Calculated properties

When the gas-phase dissociation PtCp2⁺ → PtCp + Cp⁺ is calculated with ωB97M-V//ωB97X-D3(BJ) (remark: not checked against measurements), the energy change on dissociation at 0 K is 5.91 eV.
When a hafnium substitutional (HfC) in cubic diamond (carbon) (charge -1, spin 1/2, about D2d symmetry, nucleus: C with 4 C at 1.54 Å, 5.28 Å from the atom with the most spin, mean of 8 alike) is calculated with PBEsol on HSE06 geometries, the isotropic ¹³C hyperfine coupling constant is 7.29 MHz, the b(¹³C) (where A∥ = a + 2b) is 0.11 MHz and the local spin population from Voronoi analysis is 0.003 electrons.
When the etch step (*O)SiF3 + HF(g) + NH3(g) → *OH + NH3(g) + SiF4(g) (HF breaking the last Si-O back bond, with NH3 as the proton's relay; once the site has reacted with 1 HF) on hydroxylated low-quartz SiO2(0001) with 9.7 geminal Si-OH per nm² (1.44 nm² surface cell) is calculated with r²SCAN+rVV10 (remark: a proton is already shared or passed in the adsorbed state), the ZPE correction to the co-adsorption energy of the two molecules in the pre-reaction state is 0.21 eV.
When Mn at the Σ13 (510)[001] symmetric tilt grain boundary in bcc Mo (one solute atom per 0.76 nm²) is calculated with RPBE (remark: only its sign in r2SCAN was checked against measurements), the change in ideal work of separation per segregant atom, Rice-Wang thermodynamic model, segregant at its most favourable site on either fracture surface (negative if embrittling) is -0.52 eV.